Computed values

With ωB97M-V/C-PCM//B3LYP-D4, we obtain for the oxidation of the Si–Si bond in the silicon cluster model SiHF<sub>2</sub>–SiH<sub>3</sub> by aqueous peracetic acid (stepwise oxidative pathway, 1 M etchant, 3 added explicit waters) (remark: this method missed its lab check) a Gibbs energy barrier at 25 °C (largest rise from the reactants or any minimum reached first) of 75.6 kJ/mol and a log10 of the Eyring rate per bond in s⁻¹ (25 °C, 1 mol/L of etchant) of -0.5. Calculations on the aqueous cleavage of the Si-O bond of SiH(SiH3)2-OH (a cluster model of silicon) by F⁻ (3 further explicit waters, etchant at 1 mol/L, associative path) with ωB97M-V/C-PCM//B3LYP-D4 (remark: this method missed its lab check) yield a Gibbs energy barrier at 25 °C (largest rise from the reactants or any minimum reached first) of 81.6 kJ/mol and a log10 of the Eyring rate per bond in s⁻¹ (25 °C, 1 mol/L of etchant) of -1.5. With ωB97M-V/SMD//B3LYP-D4, we obtain for Si–O bond cleavage in Si(OSiH<sub>3</sub>)<sub>2</sub>F-OSiH<sub>3</sub> (a cluster model of SiO<sub>2</sub>) by HF in aqueous solution (associative pathway, 3 additional explicit waters, etchant concentration 1 mol/L) (remark: this method missed its lab check) a Gibbs energy barrier at 25 °C (largest rise from the reactants or any minimum reached first) of 42.1 kJ/mol, a log10 of the Eyring rate per bond in s⁻¹ (25 °C, 1 mol/L of etchant) of 5.4 and a log10 of the second-order Eyring rate constant per bond in L mol⁻¹ s⁻¹ (25 °C, dilute limit) of 5.4. Calculations on the aqueous oxidation of the Si-Ge bond of SiH(GeH3)2-GeH3 (a cluster model of SiGe) by peracetic acid (3 further explicit waters, etchant at 1 mol/L, multistep oxidation) with PBE0-D3(BJ)/SMD//B3LYP-D4 (remark: this method missed its lab check; ωB97M-V's barriers for Ge and SiGe are far above those from measured etch rates) yield a Gibbs energy barrier at 25 °C (largest rise from the reactants or any minimum reached first) of 106.7 kJ/mol and a log10 of the Eyring rate per bond in s⁻¹ (25 °C, 1 mol/L of etchant) of -5.9. Calculations on the aqueous cleavage of the Si-F bond of Si(SiH3)3-F (a cluster model of silicon after a halogen's etch) by water (6 further explicit waters, in pure water, associative path) with r2SCAN-D4/SMD//B3LYP-D4 (remark: this method missed its lab check) yield a Gibbs energy barrier at 25 °C (largest rise from the reactants or any minimum reached first) of 50.9 kJ/mol and a log10 of the Eyring rate per bond in s⁻¹ (25 °C, in pure water) of 3.9. Calculations on the aqueous cleavage of the Si-Si bond of SiH2(OH)-SiH2CH3 (a cluster model of carbon-doped silicon) by HF (associative pathway, 3 additional explicit waters, etchant concentration 1 mol/L) with r2SCAN-D4/SMD//B3LYP-D4 (remark: this method missed its lab check) yield a Gibbs energy barrier at 25 °C (largest rise from the reactants or any minimum reached first) of 97.3 kJ/mol and a log10 of the Eyring rate per bond in s⁻¹ (25 °C, 1 mol/L of etchant) of -4.3. With DLPNO-CCSD(T)/CBS//B3LYP-D4 plus ωB97M-V/SMD solvation, we obtain for Si–Si bond rupture in aqueous medium with HF<sub>2</sub>⁻ as the etching species (silicon represented by the cluster Si(OH)<sub>3</sub>–SiH<sub>3</sub>) (associative pathway, 2 additional explicit waters, etchant concentration 1 mol/L) (remark: this method missed its lab check) a Gibbs energy barrier at 25 °C (largest rise from the reactants or any minimum reached first) of 52.1 kJ/mol and a log10 of the Eyring rate per bond in s⁻¹ (25 °C, 1 mol/L of etchant) of 3.7. Calculations on the aqueous cleavage of the Si-N bond of Si(NH2)2(OH)-NHSiH3 (a cluster model of silicon nitride) by NH2OH (by its O) (3 additional explicit waters, etchant concentration 1 mol/L, associative mechanism, alternative to the lowest-energy path located) with ωB97M-V/C-PCM//B3LYP-D4 (remark: this method missed its lab check; ωB97M-V's Si-N barriers are far below those from measured etch rates) yield a Gibbs energy barrier at 25 °C (largest rise from the reactants or any minimum reached first) of 80.1 kJ/mol. Calculations on the aqueous cleavage of the Si-O bond of Si(OSiH3)(OH)F-OSiH3 (a cluster model of SiO2) by HF2⁻ (3 further explicit waters, etchant at 1 mol/L, associative path) with ωB97M-V/SMD//B3LYP-D4 (remark: this method missed its lab check) yield a Gibbs energy barrier at 25 °C (largest rise from the reactants or any minimum reached first) of 42.1 kJ/mol, a log10 of the Eyring rate per bond in s⁻¹ (25 °C, 1 mol/L of etchant) of 5.4 and a log10 of the second-order Eyring rate constant per bond in L mol⁻¹ s⁻¹ (25 °C, dilute limit) of 5.4. Calculations on the aqueous cleavage of the Si-O bond of Si(OH)3-OSO2OH (a cluster model of SiO2 in sulfuric acid) by water (associative pathway in pure water, 3 extra explicit H2O) with PBE0-D3(BJ)/SMD//B3LYP-D4 (remark: this method missed its lab check) yield a Gibbs energy barrier at 25 °C (largest rise from the reactants or any minimum reached first) of 40.5 kJ/mol and a log10 of the Eyring rate per bond in s⁻¹ (25 °C, in pure water) of 5.7. Calculations on the Si–N bond-breaking reaction between OH⁻ and a cluster mimicking silicon nitride (Si(NH<sub>2</sub>)<sub>2</sub>F-NHSiH<sub>3</sub>) under aqueous conditions (4 additional explicit waters, etchant concentration 1 mol/L, associative mechanism, alternative to the lowest-energy path located) with r2SCAN-D4/SMD//B3LYP-D4 (remark: this method missed its lab check; ωB97M-V's Si-N barriers are far below those from measured etch rates) yield a Gibbs energy barrier at 25 °C (largest rise from the reactants or any minimum reached first) of 49.2 kJ/mol. Calculations on the aqueous cleavage of the Ge-H bond of Ge(SiH3)2F-H (a cluster model of SiGe) by HF (3 further explicit waters, etchant at 1 mol/L, an alternative to the lowest path found, direct path with no adduct) with r2SCAN-D4/SMD//B3LYP-D4 (remark: this method missed its lab check; ωB97M-V's barriers for Ge and SiGe are far above those from measured etch rates) yield a Gibbs energy barrier at 25 °C (largest rise from the reactants or any minimum reached first) of 101.6 kJ/mol. Calculations on the Si–N bond-breaking reaction between OH⁻ and a cluster mimicking silicon nitride (Si(NH<sub>2</sub>)<sub>2</sub>(OH)-N(SiH<sub>3</sub>)<sub>2</sub>) under aqueous conditions (3 additional explicit waters, etchant concentration 1 mol/L, associative mechanism, alternative to the lowest-energy path located) with ωB97M-V/C-PCM//B3LYP-D4 (remark: this method missed its lab check; ωB97M-V's Si-N barriers are far below those from measured etch rates) yield a Gibbs energy barrier at 25 °C (largest rise from the reactants or any minimum reached first) of 61.3 kJ/mol. With PBE0-D3(BJ)/SMD//B3LYP-D4, we obtain for the aqueous cleavage of the Si-O bond of SiF2-O in the ring SiF2O(SiH2O)3 (a cluster model of SiO2) by HF (3 further explicit waters, etchant at 1 mol/L, associative path) (remark: this method missed its lab check) a Gibbs energy barrier at 25 °C (largest rise from the reactants or any minimum reached first) of 54.0 kJ/mol and a log10 of the Eyring rate per bond in s⁻¹ (25 °C, 1 mol/L of etchant) of 3.3. Calculations on the H<sub>3</sub>PO<sub>4</sub>-aided breaking of the Si-Si bond by H2O under aqueous conditions in silicon modeled as the cluster Si(SiH<sub>3</sub>)F<sub>2</sub>-SiH<sub>3</sub> (associative pathway, 3 additional explicit waters, etchant concentration 1 mol/L) with ωB97M-V/SMD//B3LYP-D4 (remark: this method missed its lab check) yield a Gibbs energy barrier at 25 °C (largest rise from the reactants or any minimum reached first) of 85.2 kJ/mol, a log10 of the Eyring rate per bond in s⁻¹ (25 °C, 1 mol/L of etchant) of -2.1 and a log10 of the second-order Eyring rate constant per bond in L mol⁻¹ s⁻¹ (25 °C, dilute limit) of -2.1. With LC-ωPBE-D3(BJ)/SMD//B3LYP-D4, we obtain for the aqueous cleavage of the Si-Si bond of Si(SiH3)F2-SiH3 (a cluster model of silicon) by water (3 further explicit waters, in pure water, associative path) (remark: this method missed its lab check) a Gibbs energy barrier at 25 °C (largest rise from the reactants or any minimum reached first) of 90.7 kJ/mol and a log10 of the Eyring rate per bond in s⁻¹ (25 °C, in pure water) of -3.1.